Calculated properties

CH$_5$SeSBr$_3$ in P1 by r2SCAN+rVV10 => DOS effective mass m$_d$* of the conduction band 1.3 m₀, conduction band effective density of states N$_c$ at 300 K 3.7e+19 per cm³, energy of the next conduction band above the lowest one 0.20 eV, valence-band hole effective mass 0.34 m₀, hole DOS effective mass 0.90 m₀, effective density of states for holes at T = 300 K 2.1e+19 per cm³
SnEr₃Li₃S₈ in R3̄m by DFT (r2SCAN) (remark: 4f levels left out) => theoretical band gap 1.12 eV